DFT results

Sb-doped InGaZnO4 (R3m, 11.1% of Ga sites substituted, 1.4×10²¹ cm⁻³), crystalline, Ga and Zn in distinct layers, ordered neutral dopants, lattice constants fixed at pristine r2SCAN values, dopant site symmetry m, SOC neglected by TASK on r2SCAN geometries (remark: not checked against measurements; another form is close in energy, and other methods may prefer it) -> calculated mean energy of the Sb s level in the gap (above the valence band edge) 1.89 eV, calculated bottom of the Sb s level in the gap (above the valence band edge) 1.51 eV, calculated top of the Sb s level in the gap (above the valence band edge) 1.99 eV, filling of the Sb s level in the gap 100 %, share on Sb of the Sb s level in the gap 32 %